Calculations on AlH2(Me-amd)/Ru(0001) (Me-amd: N,N'-dimethylacetamidinate) with rev-vdW-DF2 (remark: some starts fell apart, so it may be short-lived) yield a d(Al–H) in the adsorbate of 1.93 Å.

Calculations on intact adsorbed Sn(NMe2)4 on HfO2 (amorphous, 6.7 surface OH per nm²) (coverage = 0.84/nm2) with r2SCAN on r2SCAN+rVV10 geometries (remark: one small patch, and a learned potential made the glass; at best metastable, as a reacted form is lower; a bond of the surface opens) yield an adsorption-induced vacuum level shift ΔE_vac (relative to the surface without adsorbate) of -0.23 eV.

Calculations on a regular O atom near the amorphous Al2O3/bixbyite In2O3(001) heterojunction (1.9 Å into the amorphous Al2O3 from interface 1, total charge +1, reaction: O-H → H on another O, sought towards the channel's middle) with HISS (remark: one path at one site in one model; the reactants have a lower arrangement; not checked against measurements) yield an activation energy of the forward reaction of 0.23 eV.

With B3LYP-D4/C-PCM, we obtain for the first transition state in the aqueous cleavage of the B-F bond of [B(OH)3-F]⁻ by OH⁻ (3 further explicit waters, etchant at 1 mol/L, dissociative path; at this point: B-F breaks) (remark: continuum solvation is poor at so high a charge) an interatomic distance r(B-F) for the bond to the departing group of 1.956 Å and an imaginary frequency (absolute value) of 244 cm-1.